Computed values

Compound	System	Functional	Remark	Result
corundum (aluminium oxide)	C_O-Si_Al pair, charge 0, spin 1/2, about C1 symmetry, nucleus: O with 4 Al at 1.86 to 1.97 Å, 2.73 Å from the atom with the most spin	r2SCAN on HSE06 geometries	-	quadrupole coupling eQVzz/h of ¹⁷O 2.25 MHz; net spin on the atom (in its Voronoi cell) 0.041 electrons
a-In-Ga-O (cation ratio In:Ga = 1:2)	O atom (bonded to 1 In and 2 Ga at 1.81 to 2.21 Å), defect-free, quenched sample 3	r²SCAN	such values missed their lab check; a learned potential made the glass	quadrupole coupling C_Q of ¹⁷O -4.70 MHz; field-gradient asymmetry η 0.89